compound & theory & remark & insulator density [g/cm³] & insulator's optical permittivity \\
\hline
a-Ga0.7Sc0.3O1.5/GaN interface & r²SCAN & a learned potential made the glass & 4.448 & 3.513 \\